We ran r²SCAN on Rb2InH5 [I4mm] and found that its static dielectric constant is 6. When CoNa2O2 [R-3m] is calculated with r²SCAN+rVV10, the magnetic moment is 0.7 μB per atom. When IrMo7 [I4/mmm] is calculated with PET-OMat-S (machine-learned potential), the shear modulus (Hill average) is 95.04 GPa, the Young's modulus (Hill average) is 253.3 GPa, the elastic constant C11 is 381.3 GPa, the elastic constant C12 is 184.2 GPa, the elastic constant C13 is 195.7 GPa and the elastic constant C33 is 358.5 GPa. We ran AM05 on ScYGe2 [Amm2] and found that its volume is 20 Å³ per atom. We ran r²SCAN on Co4Ni [Immm] and found that its magnetic moment is 1.6 μB per atom. We ran r²SCAN on TiBaP2 [C2/m] and found that its volume is 23 Å³ per atom. We ran r²SCAN on B3P2Sb [P3m1] (biaxially strained by +1% in the (0001) plane) and found that its lowest optical phonon at the zone centre (negative if imaginary) is 129.4 cm⁻¹, its mean lattice thermal conductivity at 300 K is 123.0 W/(m K), its lattice thermal conductivity across the c axis at 300 K is 148.9 W/(m K), its lattice thermal conductivity along the c axis at 300 K is 71.13 W/(m K) and its mean lattice thermal conductivity at 300 K with a single isotope of each element is 140.4 W/(m K). We ran PET-OMat-S (machine-learned potential) on CsCl-type CoSi (biaxially strained by -0.75% in the (001) plane) and found that its lowest optical phonon at the zone centre (negative if imaginary) is 262.6 cm⁻¹.